Task: estimate the r2SCAN meta-GGA result for SrV2O6 in C2/c, #15.
Answer: absolute value of eQV_zz/h at the vanadium nucleus 3.97 MHz and highest ν_NQR(V) 0.817 MHz

Task: estimate the r2SCAN+rVV10 result for NH4Ga(NH3)F4 in C2/m, #12.
Answer: mean Bader basin volume V_Bader of Ga 6.7 Å^3, mean Bader basin volume V_Bader of N 13.6 Å^3, mean Bader basin volume V_Bader of H 2.7 Å^3 and mean Bader basin volume V_Bader of F 14.2 Å^3

Task: estimate the HSE06 hybrid DFT result for Rh2Se3 in R-3c, #167.
Answer: calculated minimum direct band gap 0.65 eV, calculated E_gap with SO coupling 0.24 eV and calculated spin-orbit-corrected direct band-gap energy 0.58 eV

Task: estimate the r2SCAN+rVV10 result for C10H6N4O4 in P2_1/c, #14.
Answer: distance between the nearest carbon and hydrogen atoms 1.08 angstrom, distance between the nearest oxygen and nitrogen atoms 1.22 angstrom and distance between the nearest carbon and nitrogen atoms 1.33 angstrom

Q: What does r2SCAN meta-GGA give for InGa2Sn4 in Cmmm, #65?
A: The shortest Ga–Ga distance is 2.55 angstrom, the distance between the nearest gallium and tin atoms is 2.82 angstrom and the distance between the nearest indium and tin atoms is 3.17 angstrom.

Q: What does r2SCAN meta-GGA give for K2Cd2Ge2O7 in P-31m, #162?
A: The hull distance is 0.0 meV/atom, the cohesive energy is 4.17 eV per atom and the theoretical density is 5.10 g/cc.

Q: What does r2SCAN+rVV10 give for Ca8As5S in I-4, #82?
A: The average Bader charge of Ca is 1.40 e, the average Bader charge of As is -1.93 e and the average Bader charge of S is -1.57 e.

Q: What does r2SCAN meta-GGA give for La6InGa2 in Immm, #71?
A: The formation energy is -0.47 eV per atom.

Q: What does r2SCAN meta-GGA give for Ba3W2O9 in R-3m, #166?
A: The ab-plane hole mass is 4.0 m₀ and the effective mass of holes in the c direction is 4.8 m₀.

Task: estimate the r2SCAN meta-GGA result for WNi4Pd3 in I4/mmm, #139.
Answer: mean Bader basin volume V_Bader of W 13.6 Å^3, mean Bader basin volume V_Bader of Ni 10.9 Å^3 and mean Bader basin volume V_Bader of Pd 14.9 Å^3

Task: estimate the r2SCAN meta-GGA result for YPt2Cu3 in Imm2, #44.
Answer: Re ε_r at 633 nm wavelength -2.6 and Im(ε) at 633 nm 24

Task: estimate the r2SCAN meta-GGA result for NdAuAs2 in Pnma, #62.
Answer: Im ε_inter at ħω = 0.5 eV 13, Im ε_inter at ħω = 0.75 eV 19, Im ε_inter at ħω = 1 eV 13, Im ε_inter at ħω = 1.25 eV 17, Im ε_inter at ħω = 1.5 eV 19 and Im ε_inter at ħω = 2 eV 20

Task: estimate the r2SCAN+U result for SrWF6 in P-1.
Answer: average Bader charge of Sr 1.77 e, average Bader charge of W 2.75 e and average Bader charge of F -0.75 e

Task: estimate the r2SCAN+rVV10 result for Tl2CaThSe4 in P2/m, #10.
Answer: 6s orbital population per Tl atom (occupied states) 1.9, mean energy of the filled thallium 6s states measured from the valence band edge -4.64 eV, 6p orbital population per Tl atom (occupied states) 0.9, 6d orbital population per Th atom (occupied states) 2.3, 5f orbital population per Th atom (occupied states) 0.6 and mean energy of the filled thorium 5f states measured from the valence band edge -1.69 eV

Task: estimate the r2SCAN+rVV10 result for RbCeMgTe3 in Cmcm, #63.
Answer: electron effective mass m* 22.00 m₀

Task: estimate the r2SCAN+rVV10 result for Cs2HgSe2 in Pbam, #55.
Answer: elastic constant C11 26.6 GPa, elastic constant C12 12.8 GPa, elastic constant C13 10.9 GPa, elastic constant C22 20.8 GPa, elastic constant C23 11.6 GPa and elastic constant C33 25.8 GPa

Q: What does r2SCAN meta-GGA give for BaMg4 in I4/mmm, #139?
A: The Re ε_r at 633 nm wavelength is -16 and the Im(ε) at 633 nm is 16.

Q: What does r2SCAN meta-GGA give for Ti5MoRh4 in P4/mmm, #123?
A: The Drude plasma energy ħΩ_p is 4.07 eV, the square root of the mean-square Fermi velocity is 3.38 ×10⁵ m/s, the resistivity–mean free path product (ρλ) is 10.7 ×10⁻¹⁶ Ω m², the lowest free-carrier plasma energy is 2.05 eV, the maximum plasma frequency is 4.77 eV and the ρ × λ (best axis) is 7.83 ×10⁻¹⁶ Ω m².

Q: What does r2SCAN meta-GGA give for Ca2La3Pt2 in C2/m, #12?
A: The CIELAB lightness is 80, the a* coordinate in CIELAB color space is -1, the CIELAB b* is 12 and the C* is 12.

Q: What does r2SCAN meta-GGA give for La2CuCdAs2O2 in P-4m2?
A: The 2p orbital population per O atom (occupied states) is 4.7 and the E_F-referenced center of mass of the occupied O 2p partial DOS is -3.49 eV.

Q: What does r2SCAN meta-GGA give for Au2RhIn in P4/mmm, #123?
A: The unscreened Drude ħω_p is 4.88 eV, the unscreened plasma energy (minimum over polarisation directions) is 2.72 eV, the plasmonic figure of merit −ε′/ε″ at 633 nm is 0.01, the solar absorptance at zero transmittance is 44 %, the luminous transmittance of a 10 nm thick film is 31 % and the hyperbolic bandwidth is 0.08 eV.

Task: estimate the r2SCAN meta-GGA result for TlLuBeS3 in Cmcm, #63.
Answer: effective mass of holes in the c direction 0.57 m₀, b-axis hole effective mass 0.57 m₀ and hole effective mass along the a axis 0.95 m₀

Task: estimate the r2SCAN meta-GGA result for ScSn2 in Cmmm, #65.
Answer: mean Bader basin volume V_Bader of Sc 13.0 Å^3 and mean Bader basin volume V_Bader of Sn 29.1 Å^3

Q: What does r2SCAN meta-GGA give for Mg2Pt2Ge in C2/c, #15?
A: The elastic constant C44 is 30.5 GPa, the elastic constant C55 is 35.4 GPa, the elastic constant C66 is 60.7 GPa, the elastic constant C15 is -17.7 GPa, the elastic constant C25 is 0.4 GPa and the elastic constant C35 is -12.9 GPa.

Task: estimate the r2SCAN meta-GGA result for La3Ge6N11 in P4bm, #100.
Answer: calculated minimum direct band gap 3.44 eV

Task: estimate the r2SCAN meta-GGA result for orthorhombic Ca2Si.
Answer: electric field gradient V_zz at Si 0.48 ×10²¹ V/m² and asymmetry parameter η of the Si EFG tensor 0.50

Q: What does r2SCAN meta-GGA give for BaEu2PtO5 in P-4b2, #117?
A: The electric field gradient V_zz at Ba is -5.30 ×10²¹ V/m², the asymmetry parameter η of the Ba EFG tensor is 0.00, the absolute value of eQV_zz/h at the barium nucleus is 30.3 MHz and the highest ν_NQR(Ba) is 15.1 MHz.

Task: estimate the r2SCAN meta-GGA result for Ba5Ga6H2 in P-3c1, #165.
Answer: 5p orbital population per Ba atom (occupied states) 6.0, mean energy of the filled barium 5p states measured from the valence band edge -13.97 eV, 4s orbital population per Ga atom (occupied states) 1.3, mean energy of the filled gallium 4s states measured from the valence band edge -5.32 eV, 4p orbital population per Ga atom (occupied states) 2.5 and mean energy of the filled gallium 4p states measured from the valence band edge -2.11 eV

Q: What does r2SCAN+rVV10 give for La3Bi2S in P-3m1, #164?
A: The ρλ along the worst axis is 53.7 ×10⁻¹⁶ Ω m².

Task: estimate the r2SCAN+rVV10 result for C18H18Cl2F4N2Pd in P-1, #2.
Answer: average Bader charge of N -1.27 e, average Bader charge of H 0.09 e, average Bader charge of Pd 0.73 e, average Bader charge of C 0.23 e, average Bader charge of Cl -0.58 e and average Bader charge of F -0.69 e

Q: What does HSE06 hybrid DFT give for PdSc6Se3S2 in C2/m?
A: The calculated energy gap is 0.00 eV.

Task: estimate the r2SCAN meta-GGA result for ScNiPdSi3 in I4/mmm, #139.
Answer: electric field gradient V_zz at Sc 0.57 ×10²¹ V/m², asymmetry parameter η of the Sc EFG tensor 0.00, absolute value of eQV_zz/h at the scandium nucleus 3.02 MHz, highest ν_NQR(Sc) 0.646 MHz, electric field gradient V_zz at Ni -3.28 ×10²¹ V/m² and asymmetry parameter η of the Ni EFG tensor 0.00